{"formula": "intermediate structure of the gas-phase reaction WF6 + Si(NH2)(OSiH3)3 ⟶ W(NH2)F5 + SiF(OSiH3)3", "case": "singlet, with both the old and the new bonds; second reactant: a molecular model of an amino group on oxide; surface modeled: silicon oxynitride", "xc": "r2SCAN-D4//ωB97X-D3(BJ)", "remark": "not checked against measurements", "enthalpy relative to the separated reactants at 298 K [kJ mol⁻¹]": 27.2}
{"formula": "reactant adduct in the vapor-phase protolysis step Ta(CH3)3Cl2 + CH3CH2OH → Ta(CH3CH2O)(CH3)3Cl + HCl", "case": "singlet", "xc": "PBE0-D3(BJ)//ωB97X-D3(BJ)", "remark": "not checked against measurements", "enthalpy relative to the separated reactants at 298 K [kJ mol⁻¹]": -27.7}